Calculated properties

With r2SCAN, we obtain for a Zn atom (bonded to 4 O; 3.20 Å from the defect) at an O vacancy (charge +2; the missing O was bonded to 1 In, 1 Ga and 1 Zn; nearest metals In at 2.2 Å, Zn at 2.7 Å, Ga at 2.8 Å, Zn at 3.0 Å and Zn at 3.2 Å) in InGaZnO₄ (amorphous, low density, 5.24 g/cm³) (remark: not checked against measurements; a learned potential made the glass; without the cell's charged background, about 0.2 eV higher per unit of positive charge; with the core hole its sign may differ) an initial-state Zn 1s binding-energy shift (relative to its element's mean in the defect-free film) of -0.14 eV and an initial-state Zn 1s binding-energy shift (relative to the same atom without the defect) of 0.01 eV.